1. cubic Mo in Im3̄m, (100) cleavage with Ru replacing Mo atoms at the fracture plane, 2.52 Ru per nm² or 1 per 4 primitive cells of the plane, neutral cell, cut between atomic planes 1.58 Å apart: RPBE on rescaled r2SCAN geometries (remark: not checked against measurements; may be of another magnetic state) relaxed work of separation W_sep (both surfaces combined) 5.48 J/m²
2. α-cristobalite SiO₂(101) surface with 4.9 single silanol groups per nm², those unreacted O-H bonds that were held in place (5 per cell) around the step Hf-O-H* + Ti(OMe)4 → Hf-O-Ti(OMe)3* + MeOH (earlier: HfCl4 binds at O-H and loses Cl as HCl, then H2O replaces the grafted group's Cl with OH, releasing HCl (three times)), 1.6 nm² cell: finite-field PBEsol (remark: not checked against measurements; each bond is taken as a local mode) total infrared stretching intensity before the reaction step, polarised perpendicular to the surface 256 km/mol
3. the gas-phase ligand exchange WCl5 + Al(C2H5)3 → W(C2H5)Cl4 + Al(C2H5)2Cl: ωB97M-V//ωB97X-D3(BJ) (remark: not checked against measurements; strong spin-orbit coupling is left out) ΔrH(298 K) -101.6 kJ/mol, Gibbs free energy of reaction at 100 °C and 1 bar -104.9 kJ/mol, Gibbs free energy of reaction at 200 °C and 1 bar -106.4 kJ/mol, Gibbs free energy of reaction at 300 °C and 1 bar -107.9 kJ/mol, Gibbs free energy of reaction at 400 °C and 1 bar -109.5 kJ/mol
4. vapor-phase conversion of RhCl₃ into RhH(OH)Cl₃ via H₂O oxidative addition: ωB97M-V//ωB97X-D3(BJ) Eckart tunnelling factor for the highest-energy transition state of the triplet pathway at 100 °C 1.8, Eckart tunnelling factor for the highest-energy transition state of the triplet pathway at 200 °C 1.4, Eckart tunnelling factor for the highest-energy transition state of the triplet pathway at 300 °C 1.3, Eckart tunnelling factor for the highest-energy transition state of the triplet pathway at 400 °C 1.2
5. Pca2_1 HfO₂ (010) slab in vacuum (6 cation layers), polar axis c, 2×1 cell, bare, doped with 2 La for Hf and 1 O vacancy per 53 Å² cell, dopants in the outermost cation layer at the face with the higher vacuum level before doping: one-shot HSE06 on r2SCAN+rVV10 orbitals and geometries (remark: not checked against measurements; includes a lasting rearrangement of the host; the k-mesh can miss a band edge) ionisation energy at the face with the higher vacuum level before doping 6.55 eV, ionisation energy at the face with the lower vacuum level before doping 8.89 eV, electron affinity at the face with the higher pre-doping vacuum level 1.40 eV, electron affinity of the surface that had the lower vacuum level before doping 3.74 eV, theoretical energy gap (counting any surface states) 5.2 eV
6. amorphous ternary oxide containing indium and zinc in a mole ratio of 5 to 1, O atom (bonded to 3 In at 2.03 to 2.15 Å), defect-free, quenched sample 3: LAK on r2SCAN geometries (remark: such values missed their lab check; a learned potential made the glass) oxygen-17 quadrupolar coupling C_Q 4.76 MHz
7. amorphous ternary oxide containing gallium and zinc in a mole ratio of 1 to 5, O atom (bonded to 4 Zn; 3.22 Å from the defect) at an O vacancy (charge +2; the missing O was bonded to 5 Zn; nearest metals Zn at 2.3 Å, Zn at 2.3 Å, Zn at 2.4 Å, Zn at 2.6 Å and Zn at 2.7 Å): HSE06 on r2SCAN geometries (remark: such values missed their lab check; a learned potential made the glass; includes a lasting rearrangement of the glass) oxygen-17 quadrupolar coupling C_Q 1.14 MHz
8. amorphous ternary oxide containing gallium and zinc in a mole ratio of 1 to 2, O atom (bonded to 2 Ga and 2 Zn; 3.93 Å from the defect) at interstitial H (charge -1; as H on metal; nearest metals Zn at 1.7 Å, Zn at 1.7 Å, Zn at 2.6 Å, Ga at 2.7 Å and Zn at 2.7 Å): LAK on r2SCAN geometries (remark: such values missed their lab check; a learned potential made the glass; usually not the lowest form at this charge) oxygen-17 quadrupolar coupling C_Q 2.92 MHz
9. Ge at the Ru/TiN coincidence phase boundary, (0001) plane of Ru against the N-terminated (111) plane of TiN, one solute atom per 1.01 nm², matched at 16:13 surface cells, rotated by 13.9°, TiN strained by 0.3% and 0.3%: r2SCAN (remark: not checked against measurements; an idealized interface, with no sites tried inside the TiN) free-surface segregation energy of a solute from a substitutional site in bulk Ru to the TiN fracture surface (negative if bound) -1.58 eV
10. α-Al2O3 in R-3c, Ga on Al's site next to N on O's site, charge 0, spin 1/2, about C1 symmetry, nucleus: Al with 5 O at 1.84 to 2.02 Å and 1 N at 2.01 Å, 2.01 Å from the atom with the most spin: r2SCAN on HSE06 geometries e²qQ/h of ²⁷Al -3.56 MHz, spin density integrated over the atom's Voronoi cell 0.011 electrons
11. CO₂* dissociation to CO* + O* on the Al/Co termination of CoAl(110), CO-precovered at 6.6 nm⁻², 0.91 nm² cell: harmonic transition-state theory on r2SCAN+rVV10//rev-vdW-DF2 (remark: the same calculation in rev-vdW-DF2 missed its lab check on clean surfaces' barriers; the layer rearranges into a higher form than its reference, and a lower one may exist; the slab's lower magnetic state isn't used) decadic logarithm of the forward rate coefficient in s⁻¹ at 200 °C 10.8, decadic logarithm of the forward rate coefficient in s⁻¹ at 300 °C 11.3, decadic logarithm of the forward rate coefficient in s⁻¹ at 400 °C 11.6
12. 4H-SiC in P63mc, Be on Si's site next to vanadium (V, which isn't a vacancy) on Si's site, 4H polytype, charge -2, spin 1/2, on the hexagonal site of Si and the quasi-cubic site of Si, about Cs symmetry, nucleus: C with 3 Si at 1.85 to 1.88 Å and 1 V at 1.98 Å, 1.98 Å from the atom with the most spin, mean of 2 alike: HSE06 carbon-13 contact hyperfine coupling -15.7 MHz, b(¹³C) (where A∥ = a + 2b) 1.13 MHz, spin density integrated over the atom's Voronoi cell -0.009 electrons, net s-electron spin within the atom's projector augmented-wave sphere -0.003 electrons, PAW-sphere p spin population of the atom -0.015 electrons
13. amorphous InGaZnO_x (In/Ga/Zn molar ratio 1/3/6), Zn atom (bonded to 4 O; 3.33 Å from the defect) at an O vacancy holding two H (charge 0; as two H on metals; the missing O was bonded to 1 Ga and 3 Zn; nearest metals Ga at 1.6 Å, Zn at 2.1 Å, Zn at 2.2 Å, Zn at 2.7 Å and Zn at 3.4 Å): r2SCAN (remark: such values missed their lab check; a learned potential made the glass) ⁶⁷Zn quadrupole coupling constant (C_Q) -18.7 MHz, electric field gradient asymmetry parameter 0.65
14. interstitial C atom close to the interface between SiO₂ and 4H-SiC(11̄00), 2.4 Å into the 4H-SiC from interface 1, bonded to 1 C + 2 Si at charge +2, bonded to 1 C + 3 Si at charge -2: HSE06 (remark: one site in one model; its depth differs with its charge; this method missed its lab check) C1̄3 Fermi-contact coupling constant of the atom with the highest spin density, charge state +1 21.8 MHz
15. pristine Ta(110), S atom (bonded to 4 Ta of the surface) of reacted H2S (split into S (on Ta) and 2 × H (on Ta)), coverage 0.81 per nm²: PBEsol ΔSCF on r2SCAN+rVV10 geometries (remark: other products may be lower) S 2p3/2 core-level binding energy (CLBE, Fermi-level reference, aligned to one measured peak) 161.63 eV
16. AlSb (F-43m) with Ge on 6.25% of the Al sites (1.1×10²¹ cm⁻³), periodic array of neutral dopants, at the undoped r2SCAN+rVV10 lattice, no spin-orbit coupling: HSE06 on r2SCAN geometries (remark: not checked against measurements; its carriers are neither clearly free nor bound) energy shift of the top of the valence band on doping, with the cores of the host atoms lined up -0.033 eV, band-unfolding weight of the VBM state 99 %, Ge share of the VB edge 1.2 %
17. gaseous NbCl2, name: niobium dichloride: binary-encounter-Bethe (BEB) theory on G0W0 levels//ωB97X-D3(BJ) (remark: not checked against measurements) electron-impact ionization rate constant (Maxwellian EEDF, Te = 2 eV) 5.4e-16 m³/s, electron-impact ionization rate constant (Maxwellian EEDF, Te = 3 eV) 3.8e-15 m³/s, electron-impact ionization rate constant (Maxwellian EEDF, Te = 5 eV) 2.2e-14 m³/s, electron-impact ionization rate constant (Maxwellian EEDF, Te = 10 eV) 1e-13 m³/s
18. a single Ru adatom at a close-packed step of V(110): transition-state theory on RPBE with PBEsol's prefactor (remark: the same calculation in r2SCAN+rVV10 missed its lab check on barriers; the program warned about an electronic state; the prefactor is assumed, and may be tenfold off) rate constant k(25 °C) per path for descent of the step by the exchange mechanism 1.8e+06 s⁻¹, rate constant k(100 °C) per path for descent of the step by the exchange mechanism 2.9e+07 s⁻¹, rate constant k(250 °C) per path for descent of the step by the exchange mechanism 6.7e+08 s⁻¹, rate constant k(400 °C) per path for descent of the step by the exchange mechanism 3.9e+09 s⁻¹
19. amorphous InGaZnO_x (In/Ga/Zn molar ratio 3/1/1), In atom (bonded to 6 O; 3.62 Å from the defect) at an O vacancy holding one H (charge -1; as H on metal; the missing O was bonded to 4 In; nearest metals In at 2.1 Å, In at 2.1 Å, In at 2.5 Å, In at 2.6 Å and In at 2.8 Å): HSE06 on r2SCAN geometries (remark: such values missed their lab check, which had only other elements; a learned potential made the glass; it may ionize in a larger cell; metals trap two of the electrons, and in HSE06 such forms are almost never as stable as charge +1) ¹¹⁵In nuclear quadrupole coupling constant (C_Q) -151 MHz
20. tetragonal NbAl₃ in I4/mmm, vacancy-mediated Ni diffusion, on Al's site, paired with a vacancy of Al, rich limits set by the pure elements or spontaneous vacancies, ignoring other compounds: RPBE on r2SCAN geometries (remark: the same calculation in r2SCAN missed its lab check; diffusion in real samples may be far faster) diffusion activation energy at the equilibrium vacancy concentration under Nb-rich conditions 3.38 eV, diffusion activation energy at the equilibrium vacancy concentration under Al-rich conditions 3.94 eV
21. bare Rh(111), band of the skeletal bend at Ni bonded to three C and three Rh (mixed with the skeletal bend at C bonded to Ni and O; Rh-C stretch of C bonded to Ni, O and Rh; one mode per cell) at the reacting site after the step Ni(CO)4 → Ni(CO)3* + CO*, 1.0 nm² cell: rev-vdW-DF2 (remark: not checked against measurements; the product may have lower forms) infrared intensity I⊥ (per cell, field perpendicular to the surface plane) 0.0 km/mol
22. amorphous ternary oxide containing indium and gallium in a mole ratio of 1 to 2, Ga atom (bonded to 6 O at 1.89 to 2.25 Å), defect-free, quenched sample 3: LAK on r2SCAN geometries (remark: such values missed their lab check; a learned potential made the glass) ⁷¹Ga quadrupolar coupling constant C_Q 18.6 MHz
23. a-InGaZnO₄ model prepared by cooling at 3 K/ps, In atom (neighbours O at 2.04, 2.14, 2.28, 2.41 and 2.58 Å; H at 1.78 Å; nearest metal In at 3.14 Å; 1.78 Å from the defect) at an O vacancy with one H 3.6 Å away (charge -1; as H on metal; the missing O was bonded to 2 In and 1 Zn; the metals nearest to the vacant site are Zn at 1.4 Å, Ga at 1.5 Å, In at 2.4 Å, Zn at 2.9 Å and Zn at 3.5 Å): r2SCAN (remark: not checked against measurements; a learned potential made the glass; metals trap two of the electrons, and in HSE06 such forms are almost never as stable as charge +1; without the cell's charged background, about 0.2 eV higher per unit of positive charge; with the core hole its sign may differ) In 1s binding energy shift in the initial-state approximation, relative to the In mean in the pristine film 0.42 eV, initial-state In 1s core-level binding energy shift relative to the same atom in the defect-free structure 0.44 eV
24. InP, Be–P defect pair (Be_In–P_In), charge -1, Cs symmetry, local vibrational mode: the 11th highest of 13 found about its light atoms, in a phonon gap: r2SCAN (remark: further local modes may be missing; the cell may be too small) greater of the fractional contributions to the mode kinetic energy from the 2 P neighbours 2.26 Å away from the Be of the defect 0.30, lesser of the fractional contributions to the mode kinetic energy from the 2 P neighbours 2.26 Å away from the Be of the defect 0.15, greater of the fractional contributions to the mode kinetic energy from the 2 P neighbours 2.24 Å away from the Be of the defect 0.12, fractional contribution of the defect's beryllium atom to the kinetic energy of the mode 0.11, lesser of the fractional contributions to the mode kinetic energy from the 2 P neighbours 2.24 Å away from the Be of the defect 0.03